First-principles data

monoclinic ordered Cd$_{0.25}$Hg$_{0.5}$Zn$_{0.25}$Te (Cm, No. 8)
functional: DFT-r2SCAN
lattice constant a: 7.871 Å
lattice constant b: 4.562 Å
lattice constant c: 15.03 Å
density: 6.704 g/cm³
mean distance to the nearest neighbour: 2.772 Å
mean distance from Cd to its 4 nearest neighbours: 2.824 Å

triclinic SnTaTe$_6$Zr (P1, No. 1)
functional: rVV10
lattice constant a: 3.946 Å
lattice constant b: 6.582 Å
lattice constant c: 11.17 Å
density: 6.727 g/cm³
mean distance to the nearest neighbour: 2.872 Å
mean distance from Zr to its 6 nearest neighbours: 2.930 Å

orthorhombic AsAuKRb (Ama2, No. 40), Zn-on-Au substitution, 1 in every 8 substituted
functional: DFT-r2SCAN
lattice constant a: 6.247 Å
lattice constant b: 7.810 Å
lattice constant c: 10.23 Å
mean distance from the doped site to its 2 nearest neighbours: 2.389 Å
change in volume per atom: -0.416 %

hexagonal Sc$_5$Si$_3$ (P6$_3$/mcm, No. 193), Y-on-Sc substitution (15-fold site), 1 in every 30 substituted
functional: DFT-r2SCAN
lattice constant a: 7.907 Å
lattice constant c: 5.848 Å
mean distance from the doped site to its 15 nearest neighbours: 3.292 Å
change in volume per atom: 0.813 %

monoclinic Ba$_2$O$_9$SrTi$_3$ (Cm, No. 8), Ca-on-Ba substitution, 1 in every 4 substituted
functional: DFT-PBEsol
lattice constant a: 5.601 Å
lattice constant b: 16.74 Å
lattice constant c: 3.910 Å
mean distance from the doped site to its 12 nearest neighbours: 2.782 Å
change in volume per atom: -1.435 %

cubic Fe$_{15}$Si (Pm$\bar{3}$m, No. 221)
functional: DFT-r2SCAN
lattice constant a: 5.708 Å

Hf4SnSe9Te (Cm)
functional: HSE06+D3
lattice constant a: 23.38 Å
lattice constant b: 3.775 Å
lattice constant c: 9.229 Å
density: 6.981 g/cm³
mean distance to the nearest neighbour: 2.665 Å
β of the conventional cell: 102.5 °

tetragonal ordered GaP$_{0.25}$As$_{0.5}$Sb$_{0.25}$ (P$\bar{4}$2m, No. 111), N-on-As substitution, 1 in every 8 substituted
functional: DFT-r2SCAN
lattice constant a: 5.660 Å
lattice constant c: 5.650 Å
mean distance from the doped site to its 4 nearest neighbours: 2.058 Å
change in volume per atom: -3.872 %

triclinic CuLa$_8$Sn$_2$ (P$\bar{1}$, No. 2), Sb-on-Sn substitution, 1 in every 6 substituted
functional: DFT-r2SCAN
lattice constant a: 5.274 Å
lattice constant b: 6.980 Å
lattice constant c: 10.45 Å
change in volume per atom: -0.022 %

tetragonal AuNi$_3$ (I4/mmm, No. 139), Li-on-Ni substitution (site 1 of 2), 6.67% Li doping
functional: DFT-PBEsol
lattice constant a: 3.635 Å
lattice constant c: 7.310 Å
mean distance from the doped site to its 12 nearest neighbours: 2.591 Å
change in volume per atom: 0.071 %

ScAg2ZnF7 (Imm2)
functional: DFT-PBEsol
lattice constant a: 7.420 Å
lattice constant b: 10.62 Å
lattice constant c: 7.780 Å

tetragonal CoSnTi$_4$ (P4/mcc, No. 124), Cd-on-Sn substitution, 1 in every 4 substituted
functional: DFT-r2SCAN
lattice constant a: 6.215 Å
lattice constant c: 5.292 Å
mean distance from the doped site to its 10 nearest neighbours: 2.847 Å
change in volume per atom: -0.157 %

MgPt7 (Fm-3m), Fe substituting for Pt (next to 12 Pt), 3.57% Fe
functional: DFT-r2SCAN
lattice constant a: 7.854 Å
mean distance from the doped site to its 12 nearest neighbours: 2.741 Å
change in volume per atom: -0.486 %

tetragonal ordered PbS$_{0.25}$Se$_{0.75}$ (P4/mmm, No. 123)
functional: DFT-HSE06
lattice constant a: 4.335 Å
lattice constant c: 12.22 Å
density: 7.938 g/cm³
mean distance to the nearest neighbour: 3.029 Å
mean distance from Se to its 6 nearest neighbours: 3.069 Å

Pb3SnSSe3 (Cm)
functional: DFT-HSE06
lattice constant a: 4.303 Å
lattice constant b: 7.476 Å
lattice constant c: 7.485 Å
density: 7.366 g/cm³
mean distance to the nearest neighbour: 2.891 Å
shortest distance between two atoms: 2.701 Å

monoclinic In$_3$SSe$_2$ (C2/m, No. 12), Ga-on-In substitution (site 3 of 3), 1 in every 18 substituted
functional: r2SCAN+D3(BJ)
lattice constant a: 11.55 Å
lattice constant b: 4.028 Å
lattice constant c: 14.18 Å
mean distance from the doped site to its 4 nearest neighbours: 2.537 Å
change in volume per atom: -0.565 %